At the the study of doping limits (r2SCAN, against HSE06's band edges) level, tetragonal CuGa₂AsS₂ (I4̄m2, no. 119) shows an n-type dopability limit below the conduction-band minimum (CBM) of -0.15 eV, a Fermi-level limit for hole doping, measured upward from the top of the valence band of 0.07 eV and a lower of the two doping limits, each measured into the gap from its band edge of -0.15 eV.